Within SCAN, Si1 Zr2 [I4/mcm] is found to have a density of states within about 0.4 eV of the Fermi level of 0.518 states/eV per atom.
Within Stillinger-Weber (force field), ordered Hg₀.₂₅Zn₀.₇₅Se₀.₂₅Te₀.₇₅ [Pmm2] (+2.25% shear, axes [100] and [010]) is found to have an energy relative to the unstrained cell of 0.741 meV/atom and a shear stress of 0.376 GPa.
Within DFT (r2SCAN), C3 N3 Nb1 Ti5 [P4mm] is found to have a density of states within about 0.4 eV of the Fermi level of 0.322 states/eV per atom.
Within DFT (PBEsol), As4 Ge1 Hf1 Sn2 [Cm] (remark: without LO-TO splitting) is found to have a highest zone-center phonon of 276 cm-1.